DFT results

When the interface of Si with Si$_{0.3125}$Ge$_{0.5625}$Sn$_{0.125}$ (substrate: Si$_{0.6875}$Ge$_{0.3125}$(001)) is calculated with HSE06+SOC, the band offset CBM(Si$_{0.3125}$Ge$_{0.5625}$Sn$_{0.125}$) − CBM(Si) is 0.368 eV, the band offset VBM(Si) − VBM(Si$_{0.3125}$Ge$_{0.5625}$Sn$_{0.125}$) is -0.822 eV, the calculated energy gap of Si is 0.918 eV and the calculated energy gap of Si$_{0.3125}$Ge$_{0.5625}$Sn$_{0.125}$ is 0.464 eV.
When Fm-3m HoTe(100) on Pn-3m Cu2O(111) is calculated with r²SCAN+rVV10 with HSE06 band edges (remark: this method failed a lab check: a barrier's change between two metals on one substrate; 4f levels left out), the electron barrier height is 0.813 eV and the hole barrier height is 1.14 eV.
We ran r²SCAN+rVV10 with HSE06 band edges on chalcopyrite CuAlTe$_{2}$(001) covered by bcc Mo(100) (remark: this method failed a lab check: a barrier's change between two metals on one substrate) and found that its electron barrier height is 1.79 eV and its hole barrier height is 0.320 eV.
When the BP(110)–PtGe interface is calculated with r²SCAN with HSE06 band edges (remark: this method failed a lab check: a barrier's change between two contacts on one III–V crystal; this method failed a lab check: a barrier's change between two nitrides or other such compounds on Si or Ge), the electron barrier height is 1.35 eV and the hole barrier height is 0.593 eV.
We ran r²SCAN+rVV10 with HSE06 band edges on monoclinic SrNb$_{2}$O$_{6}$(101) covered by cubic ThN(110) (remark: this method failed a lab check: a barrier's change between two metals on one substrate) and found that its electron barrier height is 0.240 eV and its hole barrier height is 4.27 eV.
We ran r2SCAN on Sr3Fe on amorphous Al2O3 (remark: a learned potential made the glass) and found that its separated-electrode WF is 2.55 eV.
When PbFCl-type LaSF(001)/tetragonal PrSF(001), lattice match 2 is calculated with r²SCAN+rVV10 with HSE06 band edges (remark: 4f levels left out), the band offset VBM(LaSF) − VBM(PrSF) is -0.150 eV and the band offset CBM(LaSF) − CBM(PrSF) is 0.126 eV.
When cubic ScS(100)/α2-Ti$_{3}$Al(10$\bar{1}$0) is calculated with r²SCAN+rVV10, the work of separation (WoS) is 1.99 J/m^2, the shortest film–substrate distance is 2.40 Å and the work function of ScS minus that of Ti$_{3}$Al is -0.748 eV.
We ran r²SCAN+rVV10 on tetragonal Ti$_{5}$Se$_{4}$(110)/cubic ZrRu(110) and found that its work of separation (WoS) is 2.04 J/m^2, its shortest film–substrate distance is 2.43 Å and its work function of Ti$_{5}$Se$_{4}$ minus that of ZrRu is -0.649 eV.
We ran r²SCAN+rVV10 on trigonal PtSe$_{2}$(0001)/rhombohedral InSe(0001) (remark: this method failed a lab check: work of separation) and found that its work of separation (WoS) is 0.245 J/m^2.
When orthorhombic CrSBr(001)/cubic Si(100) is calculated with r²SCAN+rVV10, the work of separation (WoS) is 0.267 J/m^2, the shortest film–substrate distance is 3.27 Å and the interface dipole (ID) is 0.807 eV.
We ran r²SCAN+rVV10 with HSE06 band edges on cubic Ge(111)/cubic K$_{2}$SnCl$_{6}$(111) and found that its band offset VBM(Ge) − VBM(K$_{2}$SnCl$_{6}$) is 1.93 eV and its band offset CBM(Ge) − CBM(K$_{2}$SnCl$_{6}$) is -1.10 eV.
When trirutile MgSb$_{2}$O$_{6}$(100) covered by tetragonal TiAl$_{3}$(101) is calculated with r²SCAN+rVV10 with HSE06 band edges (remark: this method failed a lab check: a barrier's change between two metals on one substrate), the electron barrier height is -0.320 eV and the hole barrier height is 3.59 eV.
When NaCl-type ErAs(100)/cubic CdTe(100) is calculated with r²SCAN+rVV10, the shortest film–substrate distance is 2.64 Å and the interface dipole (ID) is -0.448 eV.
We ran r²SCAN+rVV10 on Pa-3 PdAs2(100) on Fm-3m Au(111) and found that its work of separation (WoS) is 1.72 J/m^2, its shortest film–substrate distance is 2.44 Å and its work function of PdAs$_{2}$ minus that of Au is -0.0994 eV.
We ran r²SCAN+rVV10 on cubic InP(100)/orthorhombic Al$_{4}$CO$_{4}$(010) and found that its work of separation (WoS) is 1.27 J/m^2, its shortest film–substrate distance is 2.17 Å and its interface dipole (ID) is 0.775 eV.